* chalcopyrite magnesium silicon phosphide, under uniaxial strain of -4.5% in the [110] direction: r²SCAN calculated min. direct gap 1.722 eV [experiment: unstrained MgSiP2 (chalcopyrite, I-42d): band gap = 2.03 eV]
* ErB2C in Pmma, orthorhombic: HSE06 total magnetic moment per atom 0.7 μB per atom
* InGa4Al2N7 in R3m, rhombohedral: HSE06 calculated electronic band gap 2.1 eV
* C5H9NO6S in P-1, -1.5% uniaxial strain along [001]: HSE06+D3 calculated min. direct gap 4.611 eV, strain energy Es 0.295 meV atom⁻¹, σ (uniaxial, tension positive) -0.502 GPa
* PdPbS2Te in C2/m: r2SCAN+rVV10 conduction-band effective mass 0.62 m_e
* Cu4TeSeS6 in P1, triclinic: PET-OMat-S (machine-learned potential) softest optical mode frequency at q = 0 (negative if unstable) 45.58 cm⁻¹
* BaCa2Cu2Al2 in R-3m: optPBE-vdW D(E) averaged from about 0.2 eV below to about 0.2 eV above EF 0.771 states/eV per atom
* RaMgBiH in P3m1, trigonal: HSE06 calculated min. direct gap 2.163 eV, orientationally averaged effective hole mass (harmonic average) 0.306 m_e
* PdSn3P4 in Pc: r²SCAN D(E) averaged from about 0.4 eV below to about 0.4 eV above EF 0.248 states/eV per atom, relative energy vs. I-42m ordering 50.42 meV atom⁻¹
* yttrium bromide in P6_3/m, hexagonal, using the CeBr3 cell parameters: PBEsol+SOC orientationally averaged effective hole mass (harmonic average) 0.879 m_e
* CdZnSe2 in P4/mmm: PET-OMAD-S (machine-learned potential) atomic volume 21 Å³/atom
* MgNb2S4 in Imm2, orthorhombic, under 4 GPa pressure: HSE06 calculated min. direct gap 1.086 eV
* PbCd3SeTe3 in Pmm2, +1% biaxial strain in the (001) plane: B3LYP calculated electronic band gap 2.1 eV
* YTa4Mn5 in P4/mmm, tetragonal: MS-PBEl total magnetic moment per atom 0.0 μB per atom
* Fe3Se3S in R-3m, rhombohedral: PBEsol+SOC D(E) averaged from about 0.4 eV below to about 0.4 eV above EF 1.428 states/eV per atom, max. atomic spin moment ms 2.555 μ_B, maximum absolute local orbital moment 0.156 μ_B
* pentaniobium trisilicide in I4/mcm, tetragonal, under uniaxial strain of +3% in the [100] direction: r²SCAN D(E) averaged from about 0.4 eV below to about 0.4 eV above EF 0.407 states/eV per atom, strain energy Es 14.86 meV atom⁻¹, σ (uniaxial, tension positive) 9.639 GPa
* NiNb in Pm-3m: r²SCAN lattice parameter along the a axis 3.061 angstrom, density 8.775 g/cm^3, mean nearest-neighbor separation 2.651 angstrom
* Rb2Pt3S4 in Fmmm, orthorhombic, (001) biaxial strain, ε = -3%: r²SCAN conduction-band effective mass 0.83 m_e
* Sc4CoPd2Zn in R-3m, rhombohedral: LDA atomic volume 16 Å³/atom
* WTa3Te8 in P-6m2, hexagonal, under 2 GPa pressure: r2SCAN+rVV10 D(E) averaged from about 0.4 eV below to about 0.4 eV above EF 0.534 states/eV per atom
* fluorite-type iron disilicide: PBEsol+DMFT highest long-lived on-site d-electron moment in the paramagnetic (PM) phase 0.305 μ_B, largest equal-time local magnetic moment of any d shell 1.602 μ_B, m*/m_band 1.340
* Al6N3P2As in Pmm2, orthorhombic, under 16 GPa pressure: r²SCAN atomic volume 11 Å³/atom
* corundum-type Mg4Nb2O9: HSEsol calculated min. direct gap 5.314 eV
* Mo2RhAl in P4/mmm, tetragonal: PBEsol C33 282.4 GPa, C44 156.5 GPa, polycrystalline Poisson's ratio ν (Hill average) 0.315, polycrystalline longitudinal sound velocity 6.295 km/s, transverse sound velocity vt of the polycrystalline aggregate 3.270 km/s, Debye characteristic temperature from elastic data 446.2 K